First-principles data

r2SCAN meta-GGA run on Hf₃V₂In₃ [Immm] finished: bulk modulus B_0 = 120 GPa
HSE06 hybrid DFT run on SnV₂O₆ [C2/c], at the lattice parameters of SnNb₂O₆ finished: computed energy gap = 1.68 eV
BEEF-vdW run on TlGaSSe [P6₃mc] finished: mean atomic volume = 28.9 Å³/atom
revPBE0 run on Ba4SSe3 [R-3m] finished: computed energy gap = 3.66 eV
HSE06 hybrid DFT run on ordered Mg₀.₄Cd₀.₂Zn₀.₄Se [I4̄m2] finished: computed energy gap = 2.64 eV
BLYP run on hafnon (HfSiO₄), uniaxial strain ∥ [110]: +1.5%, transverse dimensions constant finished: computed minimum direct band gap = 5.536 eV
PET-OMat-S (machine-learned potential) run on U₃Si [I4/mmm], initial structure: C2/m finished: relative energy vs. the Fmmm polymorph = 0.000 meV per atom
rev-vdW-DF2 run on Hf2Sn2S5Se3 [Pm] finished: mean atomic volume = 24.0 Å³/atom
HSE06+D3(BJ) run on CrRhTe [Cmcm], at 4 GPa finished: bulk modulus B_0 = 115 GPa
r2SCAN meta-GGA run on Ti₄CoCu₃ [I4mm], -1.6% isotropic strain within the (001) plane finished: computed energy gap = 0.00 eV
N12 run on Co₃PtNi₂ [P3m1] finished: computed energy gap = 0.00 eV
PET-OMat-S (machine-learned potential) run on W₃Co₂Al₃ [P6̄2m] finished: elastic modulus C44 = 89.45 GPa, isotropic Poisson ratio (VRH) = 0.335, isotropic aggregate V_P = 5.187 km s⁻¹, transverse sound velocity v_t of the polycrystalline aggregate = 2.585 km s⁻¹, Debye temperature from elastic constants = 353.6 K
MACE-MPA-0+D3(BJ) (machine-learned potential) run on HfTi2SnS8 [P3m1] finished: mean atomic volume = 20.6 Å³/atom
RPA@r²SCAN run on TaRuFeTl [F4̄3m] finished: E_form = 0.12 eV/atom
HSE06 hybrid DFT run on InCrO₂ [C2/m] finished: largest single-site spin moment (m_max) = 2.861 μB
DFT (PBEsol) run on Y₃Ni₂Ag₃ [P6̄2m], -2% isotropic strain within the (0001) plane finished: energy relative to the unstrained structure = 6.371 meV per atom, mean in-plane stress (negative in compression) = -2.385 GPa
r2SCAN meta-GGA run on antiperovskite La3InO [Pm-3m] finished: E_form = -1.63 eV/atom
DFT-LDA run on TaNiPt [C2/m] (remark: doubtful: the average over energy may be far from the value at the Fermi level itself, and can even change the other way) finished: electronic DOS in a window of about ±0.4 eV centered on the Fermi energy = 0.481 states/eV per atom
DFT (PBEsol) run on Au₈AgSi₂ [C2/m] finished: mean atomic volume = 16.8 Å³/atom
HSE06@PBE run on Ca2NCl [R-3m] finished: computed energy gap = 3.67 eV
TASK run on BeCu₂GeTe₄ [I4̄] finished: m_h* (harmonic average over directions) = 0.234 m0
LDA (VWN) run on ordered Sn₀.₅Ge₁.₅C [P3m1] finished: electronic DOS in a window of about ±0.2 eV centered on the Fermi energy = 0.124 states/eV per atom
DFT-LDA run on Rh₃Ni [R3̄m] finished: electronic DOS in a window of about ±0.2 eV centered on the Fermi energy = 1.519 states/eV per atom, Fermi-surface average of v_F = 3.757 10⁵ m/s, spin polarization near E_F = -11.26 %, largest single-site spin moment (m_max) = 0.386 μB
DFT (PBEsol) run on YGe3 [Cmcm], +2% biaxial strain in the (100) plane, other dimensions held finished: electronic DOS in a window of about ±0.2 eV centered on the Fermi energy = 0.326 states/eV per atom, energy relative to the unstrained structure = 9.477 meV per atom, mean in-plane stress (negative in compression) = 3.606 GPa